Computed values

Compound & Symmetry & Case & Functional & Remark & Result \\
\hline
addition channel of the gas-phase MoO₂I₂ + CH₃OH reaction leading to MoO(CH₃O)(OH)I₂ & - & - & PBE0-D3(BJ)//ωB97X-D3(BJ) & not checked against measurements & activation enthalpy ΔH‡ at 298 K for the singlet pathway from isolated reactants 59.8 kJ mol⁻¹ \\
amorphous In-Ga-Zn oxide (In:Ga:Zn = 2:1:1) & - & metal with a share of the trapped electrons at interstitial H (charge -1; with two electrons trapped on metals) & r2SCAN ΔSCF & not checked against measurements; a learned potential made the glass; some sites may ionize in a larger cell; some sites aren't minima in HSE06; most sites include a lasting rearrangement of the glass; most sites are probably less stable than at charge +1 & 1σ spread of the Ga 2p core-level binding-energy shift over 5 sites where that atom is Ga 0.27 eV \\
BH2F adsorbed on W(110) & - & - & rev-vdW-DF2 & - & minimum bond length from adsorbed-species boron to surface tungsten 2.31 Å; minimum bond length from adsorbed-species hydrogen to surface tungsten 1.86 Å; largest B-H bond length inside the adsorbate 1.36 Å; B–F bond length in the adsorbate 1.37 Å \\
hydroxylated wurtzite ZnO(0001) surface with a bridging OH density of 5.6 nm⁻² & - & reaction O-H* + O-GaEt2* → (O)2GaEt* + C2H6 (later ligand exchange; following O-H* + GaEt3 → O-GaEt2* + C2H6; the grafted Ga is bonded to one O and one OH of the surface), periodic surface cell, 1.08 nm² & ωB97M-V//r2SCAN+rVV10 & not checked against measurements; may be largely strain; the polar slab has an unscreened field & energy of reaction to the separated products 0.91 eV; ΔE(ads. products), pre-desorption reaction energy 0.54 eV; E_des of the gaseous product 0.37 eV \\
La-substituted polar orthorhombic HfO₂ with La on 6.25% of cation sites and 1.56% of the O sites vacant to compensate it & - & (111) film, ε_xx = ε_yy = +2%, single SQS cell (Hf₃₀La₂O₆₃) & PBEsol & not checked against measurements & unit-cell dimension a 5.302 Å; unit-cell dimension along the b axis 5.088 Å; c-axis lattice parameter 5.119 Å \\
gas-phase dissociation nOctSH⁻ (in loosely held pieces) → CH3CH2CH2CH2CH2CH2CH2⁻ + CH2SH & - & parent molecule: 1-octanethiol & ωB97M-V//ωB97X-D3(BJ) & not checked against measurements; the ion is at best metastable & ΔE of dissociation at 0 K 2.98 eV \\
AlN & P6₃mc, no. 186 & (10-10) cleavage with Li occupying interstitial sites on the fracture plane, wurtzite, 1.62 Li atoms/nm² (1 per 4 primitive surface cells), charge-neutral supercell, cleaved across an interlayer spacing of 1.79 Å, both faces terminated by Al and N, Li at the relaxed surface after cleavage & r2SCAN & may depend on the slab's thickness; may be a surface state & ionization energy from the highest occupied level of the Li-containing surface 3.30 eV \\
monoclinic (P21/c) HfO2 with Sc on 3.12% of the cation sites and Ta on 3.12% of the cation sites & - & stress-free, one quasi-random Hf30ScTaO64 cell & LDA & - & ε_r^S (static, mean) 17.7; smallest principal static relative permittivity, strain-clamped 14.4; intermediate principal static dielectric constant (strain-clamped) 18.4; highest principal component of the static clamped-strain permittivity 20.4 \\